Computed values

At the DFT (r2SCAN) level, an In atom (with a share of the trapped electrons; neighbours O at 2.10, 2.20, 2.27 and 2.43 Å; nearest metal Zn at 2.65 Å; 2.84 Å from the defect) at interstitial H (charge -1; as a hydroxyl; nearest metals Zn at 2.3 Å, In at 2.5 Å, In at 2.6 Å, In at 2.8 Å and In at 2.8 Å) in In-Zn-O in the amorphous phase (In:Zn at. ratio 1:1) (remark: not checked against measurements; a learned potential made the glass; metals trap two of the electrons, and in HSE06 such forms are almost never as stable as charge +1; includes a lasting rearrangement of the glass; without the cell's charged background, about 0.2 eV higher per unit of positive charge; with the core hole its sign may differ) shows an initial-state In 1s core-level shift (CLS) from the mean In binding energy in the defect-free film of 0.22 eV and an initial-state indium 1s core-electron binding energy minus that of the same atom without the defect of -0.12 eV.
According to HSE06 (partly with r2SCAN force constants) + T-matrix and Boltzmann transport, an Er substitutional on In in indium monophosphide (InP) (neutral charge state, defect density 1×10²⁰ cm⁻³) (remark: the same calculation in r2SCAN missed its lab check) has a lattice thermal conductivity κ$_{L}$ at room temperature for a boundary mean free path of 20 nm of 4.07 W/(m K), a lattice thermal conductivity κ$_{L}$ at room temperature for a boundary mean free path of 100 nm of 9.11 W/(m K) and a lattice thermal conductivity κ$_{L}$ at room temperature for a boundary mean free path of 1000 nm of 17.4 W/(m K).
At the HSE06 on r2SCAN geometries level, a Zn atom (neighbours O at 1.91, 1.96 and 1.96 Å; nearest metal Ga at 2.84 Å; 1.73 Å from the defect) at an O vacancy (charge +1; the missing O was bonded to 1 In, 1 Ga and 1 Zn; nearest metals Ga at 1.6 Å, Zn at 1.7 Å, In at 2.3 Å, Zn at 3.4 Å and In at 3.5 Å) in amorphous InGaZnO_x (In/Ga/Zn molar ratio 5/1/3) (remark: a learned potential made the glass; it may ionize in a larger cell; this form is never the stable one in HSE06) shows an atomic s spin population ρ$_{s}$ in the PAW sphere of 0.030 electrons, a p contribution to the atom's net spin in its projector augmented-wave (PAW) sphere of 0.042 electrons and a n$_{d}$↑ − n$_{d}$↓ in the atom's PAW sphere of 0.014 electrons.
At the r2SCAN-D4//ωB97X-D3(BJ) level, the gas-phase insertion GeCl4 + SiCl2 → GeCl3SiCl3 (remark: the same calculation in ωB97M-V missed its lab check on activation energies) shows an activation enthalpy ΔH‡ at 298 K for the singlet pathway from isolated reactants of 13.3 kJ mol⁻¹.